| crystal | space group | system | theory | remark | result |
|---|---|---|---|---|---|
| Li3PS2Se2 | P-421m, tetragonal | neutral sulfur-site vacancy (VS), 32-atom cell | HSE06@PBE | - | calculated widest gap near the Fermi level 2.832 eV; calculated gap between filled and empty levels 2.832 eV |
| CuPt-ordered InGaP2 | R3m, rhombohedral | (11-20) facet, 6.0 Å film | PET-OMat-S (machine-learned potential) | - | surface energy 0.64 J/m² |
| CrFeAs | P4/nmm, tetragonal | - | SevenNet-0 (machine-learned potential) | doubtful: it relaxed to a cell whose proportions differ from the given one's by over 8% | volume 13.3 Å³ per atom |
| Co | - | slab cut parallel to the (110) plane, about 9 Å thick, with Ir for the outermost Co | DFT (PBEsol) | - | density of states within about 0.2 eV of the Fermi level 1.366 states/eV per atom; spin polarisation near the Fermi level -33.69 %; largest spin moment on one atom 1.674 μB |
| Ti2N2O | Cmc21, orthorhombic | (010) facet, 12.0 Å film | DFT (LDA) | - | ionization potential 4.93 eV |
| SnGeSeTe | P21/m | sheet, 4 layers | HSE06@PBE | - | calculated band gap 1.01 eV |
| Ti4AgCu | P4/mmm, tetragonal | - | DFT (PBEsol) | - | density of states within about 0.2 eV of the Fermi level 0.632 states/eV per atom |
| Ga2AlN3 | Immm, orthorhombic | - | DFT (PBEsol) | - | volume 9.0 Å³ per atom |
| ZrWN2 | P-6m2, hexagonal | (11-20) facet, 3.7 Å film | DFT (r2SCAN) | - | density of states within about 0.2 eV of the Fermi level 0.438 states/eV per atom |
| Hf4Ti3IrSi8 | Pm | - | DFT (PBEsol) | - | density of states within about 0.4 eV of the Fermi level 0.446 states/eV per atom |
| BiSb3Te6 | Pm, monoclinic | 2D sheet, 2 layers | DFT (LDA) | - | ionization potential 5.01 eV |
| wurtzite AlAs | - | (11-20) facet, 8.0 Å film | DFT (PBE) | doubtful: it includes the strain energy of another functional's geometry | surface energy 0.66 J/m² |